tetragonal VHfZrNbO₈ (I4̄), at 6 GPa / r2SCAN+D3(BJ) / maximum local spin moment: 1.486 μ_B